{"compound": "CaSn2Sb", "space_group": "No. 123", "method": "r2SCAN+rVV10", "principal EFG component Vzz at the Ca site [×10²¹ V/m²]": 1.04, "EFG asymmetry parameter η at the Ca site": 0.00, "magnitude of e²qQ/h at the Ca site [MHz]": 1.03, "highest-frequency Ca NQR line [MHz]": 0.220, "principal EFG component Vzz at the Sn site [×10²¹ V/m²]": -11.3, "EFG asymmetry parameter η at the Sn site": 0.87}
{"compound": "HoPdIn", "space_group": "No. 189", "method": "r²SCAN", "principal EFG component Vzz at the In site [×10²¹ V/m²]": -6.11, "EFG asymmetry parameter η at the In site": 0.52, "magnitude of e²qQ/h at the In site [MHz]": 114, "highest-frequency In NQR line [MHz]": 18.6}
{"compound": "La2MgIr3Sn4", "space_group": "P-4m2", "method": "r²SCAN", "principal EFG component Vzz at the La site [×10²¹ V/m²]": 7.83, "EFG asymmetry parameter η at the La site": 0.22, "magnitude of e²qQ/h at the La site [MHz]": 39.0, "highest-frequency La NQR line [MHz]": 8.32, "principal EFG component Vzz at the Mg site [×10²¹ V/m²]": 0.20, "EFG asymmetry parameter η at the Mg site": 0.00}
{"compound": "Ru2ZnP", "space_group": "No. 63", "method": "r²SCAN", "principal EFG component Vzz at the Ru site [×10²¹ V/m²]": -1.77, "EFG asymmetry parameter η at the Ru site": 0.63, "magnitude of e²qQ/h at the Ru site [MHz]": 19.7, "highest-frequency Ru NQR line [MHz]": 5.53, "principal EFG component Vzz at the Zn site [×10²¹ V/m²]": 1.04, "EFG asymmetry parameter η at the Zn site": 0.44}
{"compound": "Y4CuTe3", "space_group": "No. 65", "method": "r2SCAN+rVV10", "principal EFG component Vzz at the Cu site [×10²¹ V/m²]": 3.99, "EFG asymmetry parameter η at the Cu site": 0.52, "magnitude of e²qQ/h at the Cu site [MHz]": 21.2, "highest-frequency Cu NQR line [MHz]": 11.1}
{"compound": "Tl2ScP2S7", "space_group": "No. 5", "method": "r2SCAN+rVV10", "principal EFG component Vzz at the Sc site [×10²¹ V/m²]": -2.40, "EFG asymmetry parameter η at the Sc site": 0.42, "magnitude of e²qQ/h at the Sc site [MHz]": 12.8, "highest-frequency Sc NQR line [MHz]": 2.69}
{"compound": "C26H38N4O8P2", "space_group": "No. 2", "method": "r2SCAN+rVV10", "principal EFG component Vzz at the P site [×10²¹ V/m²]": 4.32, "EFG asymmetry parameter η at the P site": 0.41}
{"compound": "Sr3S2I2", "space_group": "No. 12", "method": "r2SCAN+rVV10", "principal EFG component Vzz at the S site [×10²¹ V/m²]": -0.51, "EFG asymmetry parameter η at the S site": 0.25, "magnitude of e²qQ/h at the S site [MHz]": 0.857, "highest-frequency S NQR line [MHz]": 0.433, "principal EFG component Vzz at the I site [×10²¹ V/m²]": 8.19, "EFG asymmetry parameter η at the I site": 0.97}
{"compound": "La2PdGe3", "space_group": "Pmm2", "method": "r²SCAN", "principal EFG component Vzz at the Pd site [×10²¹ V/m²]": 15.5, "EFG asymmetry parameter η at the Pd site": 0.33, "magnitude of e²qQ/h at the Pd site [MHz]": 248, "highest-frequency Pd NQR line [MHz]": 72.8}
{"compound": "K3TaF8", "space_group": "No. 186", "method": "r²SCAN", "principal EFG component Vzz at the K site [×10²¹ V/m²]": -1.53, "EFG asymmetry parameter η at the K site": 0.05, "magnitude of e²qQ/h at the K site [MHz]": 2.24, "highest-frequency K NQR line [MHz]": 1.12, "principal EFG component Vzz at the Ta site [×10²¹ V/m²]": -11.8, "EFG asymmetry parameter η at the Ta site": 0.00}
{"compound": "Sr3YCoO6", "space_group": "R-3c", "method": "r2SCAN+U", "principal EFG component Vzz at the Sr site [×10²¹ V/m²]": -6.19, "EFG asymmetry parameter η at the Sr site": 0.98, "magnitude of e²qQ/h at the Sr site [MHz]": 45.6, "highest-frequency Sr NQR line [MHz]": 6.97, "principal EFG component Vzz at the Y site [×10²¹ V/m²]": -19.7, "EFG asymmetry parameter η at the Y site": 0.00}
{"compound": "RbAg2Ca2F7", "space_group": "No. 12", "method": "r²SCAN", "principal EFG component Vzz at the Ca site [×10²¹ V/m²]": -1.64, "EFG asymmetry parameter η at the Ca site": 0.99, "magnitude of e²qQ/h at the Ca site [MHz]": 1.62, "highest-frequency Ca NQR line [MHz]": 0.310}
{"compound": "CsSbTeO6", "space_group": "No. 74", "method": "r²SCAN", "principal EFG component Vzz at the Cs site [×10²¹ V/m²]": -0.19, "EFG asymmetry parameter η at the Cs site": 0.35, "magnitude of e²qQ/h at the Cs site [MHz]": 0.016, "highest-frequency Cs NQR line [MHz]": 0.003, "principal EFG component Vzz at the Sb site [×10²¹ V/m²]": -9.07, "EFG asymmetry parameter η at the Sb site": 0.36}
{"compound": "Cs2RbMnH6", "space_group": "No. 139", "method": "r²SCAN", "principal EFG component Vzz at the Cs site [×10²¹ V/m²]": 1.69, "EFG asymmetry parameter η at the Cs site": 0.00, "magnitude of e²qQ/h at the Cs site [MHz]": 0.140, "highest-frequency Cs NQR line [MHz]": 0.030, "principal EFG component Vzz at the Rb site [×10²¹ V/m²]": -2.40, "EFG asymmetry parameter η at the Rb site": 0.00}
{"compound": "Sc6AsS3", "space_group": "P21/m", "method": "r²SCAN", "principal EFG component Vzz at the As site [×10²¹ V/m²]": -6.24, "EFG asymmetry parameter η at the As site": 0.88, "magnitude of e²qQ/h at the As site [MHz]": 46.9, "highest-frequency As NQR line [MHz]": 26.4}
{"compound": "Sc5GaS4", "space_group": "I4/m", "method": "r²SCAN", "principal EFG component Vzz at the Ga site [×10²¹ V/m²]": 1.60, "EFG asymmetry parameter η at the Ga site": 0.00, "magnitude of e²qQ/h at the Ga site [MHz]": 6.60, "highest-frequency Ga NQR line [MHz]": 3.30, "principal EFG component Vzz at the S site [×10²¹ V/m²]": -0.64, "EFG asymmetry parameter η at the S site": 0.70}
{"compound": "Ac3As2Se", "space_group": "Immm", "method": "r2SCAN+rVV10", "principal EFG component Vzz at the As site [×10²¹ V/m²]": -0.71, "EFG asymmetry parameter η at the As site": 0.94, "magnitude of e²qQ/h at the As site [MHz]": 5.33, "highest-frequency As NQR line [MHz]": 3.04, "principal EFG component Vzz at the Se site [×10²¹ V/m²]": 1.17, "EFG asymmetry parameter η at the Se site": 0.94}
{"compound": "CsBeScTe3", "space_group": "No. 63", "method": "r2SCAN+rVV10", "principal EFG component Vzz at the Cs site [×10²¹ V/m²]": 5.79, "EFG asymmetry parameter η at the Cs site": 0.67, "magnitude of e²qQ/h at the Cs site [MHz]": 0.480, "highest-frequency Cs NQR line [MHz]": 0.098, "principal EFG component Vzz at the Be site [×10²¹ V/m²]": -0.178, "EFG asymmetry parameter η at the Be site": 0.96}
{"compound": "MoNi5", "space_group": "No. 189", "method": "r²SCAN", "principal EFG component Vzz at the Mo site [×10²¹ V/m²]": 3.48, "EFG asymmetry parameter η at the Mo site": 0.00, "magnitude of e²qQ/h at the Mo site [MHz]": 1.85, "highest-frequency Mo NQR line [MHz]": 0.556}
{"compound": "LaAg4Ga2", "space_group": "No. 65", "method": "r²SCAN", "principal EFG component Vzz at the La site [×10²¹ V/m²]": 5.29, "EFG asymmetry parameter η at the La site": 0.27, "magnitude of e²qQ/h at the La site [MHz]": 26.3, "highest-frequency La NQR line [MHz]": 5.60, "principal EFG component Vzz at the Ga site [×10²¹ V/m²]": 1.99, "EFG asymmetry parameter η at the Ga site": 0.14}
{"compound": "RbNiSbF6", "space_group": "No. 143", "method": "r2SCAN+U", "principal EFG component Vzz at the Rb site [×10²¹ V/m²]": -3.39, "EFG asymmetry parameter η at the Rb site": 0.00, "magnitude of e²qQ/h at the Rb site [MHz]": 10.9, "highest-frequency Rb NQR line [MHz]": 5.47, "principal EFG component Vzz at the Ni site [×10²¹ V/m²]": 0.63, "EFG asymmetry parameter η at the Ni site": 0.00}
{"compound": "Cs2AuCl5", "space_group": "No. 107", "method": "r2SCAN+rVV10", "principal EFG component Vzz at the Cs site [×10²¹ V/m²]": 8.98, "EFG asymmetry parameter η at the Cs site": 0.42, "magnitude of e²qQ/h at the Cs site [MHz]": 0.745, "highest-frequency Cs NQR line [MHz]": 0.157}
{"compound": "K2CuVCl6", "space_group": "C2", "method": "r2SCAN+U+rVV10", "principal EFG component Vzz at the K site [×10²¹ V/m²]": -0.96, "EFG asymmetry parameter η at the K site": 0.57, "magnitude of e²qQ/h at the K site [MHz]": 1.39, "highest-frequency K NQR line [MHz]": 0.734, "principal EFG component Vzz at the Cu site [×10²¹ V/m²]": 1.54, "EFG asymmetry parameter η at the Cu site": 0.54}
{"compound": "ScFe2Si2", "space_group": "No. 139", "method": "r²SCAN", "principal EFG component Vzz at the Sc site [×10²¹ V/m²]": 0.07, "EFG asymmetry parameter η at the Sc site": 0.00, "magnitude of e²qQ/h at the Sc site [MHz]": 0.382, "highest-frequency Sc NQR line [MHz]": 0.082, "principal EFG component Vzz at the Fe site [×10²¹ V/m²]": 0.55, "EFG asymmetry parameter η at the Fe site": 0.00}
{"compound": "U4Tc7Ge6", "space_group": "No. 229", "method": "r²SCAN", "principal EFG component Vzz at the Ge site [×10²¹ V/m²]": 0.80, "EFG asymmetry parameter η at the Ge site": 0.00, "magnitude of e²qQ/h at the Ge site [MHz]": 3.81, "highest-frequency Ge NQR line [MHz]": 0.634}
{"compound": "dolomite-type SrSn(BO3)2", "method": "r²SCAN", "principal EFG component Vzz at the Sr site [×10²¹ V/m²]": -5.33, "EFG asymmetry parameter η at the Sr site": 0.00, "magnitude of e²qQ/h at the Sr site [MHz]": 39.3, "highest-frequency Sr NQR line [MHz]": 6.55, "principal EFG component Vzz at the Sn site [×10²¹ V/m²]": 0.061, "EFG asymmetry parameter η at the Sn site": 0.00}
{"compound": "ScAu2Ge", "space_group": "No. 63", "method": "r²SCAN", "principal EFG component Vzz at the Sc site [×10²¹ V/m²]": -0.79, "EFG asymmetry parameter η at the Sc site": 0.40, "magnitude of e²qQ/h at the Sc site [MHz]": 4.18, "highest-frequency Sc NQR line [MHz]": 0.881, "principal EFG component Vzz at the Ge site [×10²¹ V/m²]": 5.93, "EFG asymmetry parameter η at the Ge site": 0.66}
{"compound": "La4NiGa", "space_group": "C2/c", "method": "r²SCAN", "principal EFG component Vzz at the Ni site [×10²¹ V/m²]": 9.00, "EFG asymmetry parameter η at the Ni site": 0.65, "magnitude of e²qQ/h at the Ni site [MHz]": 35.3, "highest-frequency Ni NQR line [MHz]": 18.8, "principal EFG component Vzz at the Ga site [×10²¹ V/m²]": 5.13, "EFG asymmetry parameter η at the Ga site": 0.25}
{"compound": "Ra2RuF8", "space_group": "No. 12", "method": "r²SCAN", "principal EFG component Vzz at the Ra site [×10²¹ V/m²]": 28.9, "EFG asymmetry parameter η at the Ra site": 0.29, "principal EFG component Vzz at the Ru site [×10²¹ V/m²]": 16.8, "EFG asymmetry parameter η at the Ru site": 0.03, "magnitude of e²qQ/h at the Ru site [MHz]": 187, "highest-frequency Ru NQR line [MHz]": 55.9}
{"compound": "CuCrSbO6", "space_group": "No. 102", "method": "r2SCAN+U", "principal EFG component Vzz at the Cu site [×10²¹ V/m²]": -0.90, "EFG asymmetry parameter η at the Cu site": 0.59, "magnitude of e²qQ/h at the Cu site [MHz]": 4.77, "highest-frequency Cu NQR line [MHz]": 2.52, "principal EFG component Vzz at the Cr site [×10²¹ V/m²]": -8.99, "EFG asymmetry parameter η at the Cr site": 0.34}
{"compound": "YZr3Ru4", "space_group": "R-3m", "method": "r²SCAN", "principal EFG component Vzz at the Y site [×10²¹ V/m²]": 0.44, "EFG asymmetry parameter η at the Y site": 0.00}
{"compound": "K2AgSbBr6", "space_group": "No. 14", "method": "r2SCAN+rVV10", "principal EFG component Vzz at the Sb site [×10²¹ V/m²]": 1.16, "EFG asymmetry parameter η at the Sb site": 0.47, "magnitude of e²qQ/h at the Sb site [MHz]": 15.2, "highest-frequency Sb NQR line [MHz]": 4.38}